compound	symmetry	case	functional	remark	result
tetragonal Ta₂Co intermetallic	I4/mcm, #140	Zr at the Ta position, 1 in 16	DFT-HSE06	-	density of states within about 0.4 eV of the Fermi level 0.637 states/eV per atom
(112̄0) WC-type TaN surface	-	7.3 Å film	DFT-r2SCAN	-	density of states within about 0.2 eV of the Fermi level 0.501 states/eV per atom
trigonal Ta₂TiSi₃C₆	P3m1, #156	neutral Si monovacancy (site 1 of 3), 36-atom cell	r2SCAN+D3(BJ)	-	density of states within about 0.4 eV of the Fermi level 0.356 states/eV per atom
monoclinic Rh₃Cu₇ intermetallic	C2/m, #12	(110) slab, 10.5 Å film	HISS	doubtful: it includes the strain energy of another functional's geometry	surface energy 1.77 J/m2